Calculated properties

HSE06 on r2SCAN geometries gives an O atom (bonded to 2 Ga and 1 Zn; 3.11 Å from the defect) at interstitial H (charge +1; as a hydroxyl; nearest metals Ga at 2.4 Å, In at 2.6 Å, Zn at 2.8 Å, Ga at 3.2 Å and Zn at 3.3 Å) in amorphous InGaZnO4 with a low mass density of 4.75 g cm⁻³ (remark: such values missed their lab check; a learned potential made the glass) a C_Q(¹⁷O) of 4.23 MHz.